When Co2NbTi3 in P4/mmm, tetragonal is calculated with HSE06, the ΔEf is -0.04 eV/atom.
We ran r²SCAN on Co3MoSi4 in R3, rhombohedral (ε_biax = +3% in the (10-10) plane, all other strains zero) (remark: doubtful) and found that its ΔE vs. the undeformed cell is 29.07 meV/atom.